Calculated properties

| compound | symmetry | case | theory | result |
|---|---|---|---|---|
| GaAl3P4 | P-43m | Au-for-Ga substitution (Au_Ga), an ordered alloy | r2SCAN with HSE06 band edges | zero phonon line (electron capture at charge 0) 1.30 eV; relaxation energy (electron capture at charge 0) 0.17 eV; mean phonon energy (electron capture at charge 0) 40 meV; lower bound on the Huang Rhys factor (electron capture at charge 0) 4.2; classical barrier to nonradiative capture (electron capture at charge 0) 1.94 eV; emission width at 300 K (electron capture at charge 0) 0.24 eV |
| MgZn3Se4 | P-43m | Pd-for-Zn substitution (Pd_Zn), an ordered alloy | r2SCAN with HSE06 band edges | zero phonon line (hole capture at charge -1) 1.53 eV; relaxation energy (hole capture at charge -1) 0.23 eV; mean phonon energy (hole capture at charge -1) 26 meV; lower bound on the Huang Rhys factor (hole capture at charge -1) 8.9; classical barrier to nonradiative capture (hole capture at charge -1) 1.87 eV; emission width at 300 K (hole capture at charge -1) 0.27 eV |
| ceria (CeO2) | - | Ca-for-Ce substitution (Ca_Ce) | r2SCAN with HSE06 band edges | zero phonon line (electron capture at charge +1) 2.54 eV; relaxation energy (electron capture at charge +1) 0.75 eV; mean phonon energy (electron capture at charge +1) 86 meV; lower bound on the Huang Rhys factor (electron capture at charge +1) 8.7; classical barrier to nonradiative capture (electron capture at charge +1) 1.06 eV; emission width at 300 K (electron capture at charge +1) 0.62 eV |
| rhombohedral lanthanum aluminate | - | Gd-for-Al substitution (Gd_Al) | HSE06 | zero phonon line (electron capture at charge +1) 5.07 eV; relaxation energy (electron capture at charge +1) 1.40 eV; mean phonon energy (electron capture at charge +1) 62 meV; lower bound on the Huang Rhys factor (electron capture at charge +1) 22.4; classical barrier to nonradiative capture (electron capture at charge +1) 2.40 eV; emission peak if radiative (electron capture at charge +1) 3.67 eV |